DFT results

Calculations on rock-salt rubidium bromide with HSEsol yield a zone-centre transverse optical phonon frequency of 87.0 1/cm. Experiment gives RbBr (Fm-3m) a zone-centre TO phonon of 88.02 cm⁻¹ (rock salt).